Calculated properties

Br3Cl2In4Tl (space group No. 12)
functional: DFT (PBEsol)
V/N: 33.0 Å³ per atom

Mo2NiPt (space group No. 47)
functional: DFT (PBEsol)
V/N: 13.9 Å³ per atom